At the DFT (r2SCAN) level, the (20-21) 211 MAX phase Cr2AlC surface shows a γ_surf of 2.05 J/m².